formula, system, method, remark, result
"one CO2 molecule on freestanding O-doped porous monolayer h-BN (one N and the three adjacent atoms removed, O substituting for the 6 rim atoms)", at the transition state for passing through, r²SCAN+rVV10, -, out-of-plane distance of the mass center from the middle plane of the sheet 1.34 Å; lateral dist. from CoM to defect center 0.07 Å; acute angle between the molecule's axis and the sheet's normal 4 degrees; q_Bader(molecule) -0.02 e; shortest distance from the molecule's O to the sheet's O 2.57 Å; longest C-O bond length in the molecule 1.177 Å
one H2 molecule on free-standing graphene with a single C vacancy, dissociated and chemisorbed, r²SCAN+rVV10, "one such state, which may not be the lowest", out-of-plane distance of the mass center from the middle plane of the sheet 0.00 Å; lateral dist. from CoM to defect center 0.27 Å; Bader charge of the molecule's atoms together 0.20 e; minimum distance between H of the molecule and C of the sheet 1.08 Å; H-H distance between the molecule's formerly bonded atoms 1.916 Å; greatest distance by which a membrane atom is displaced 0.56 Å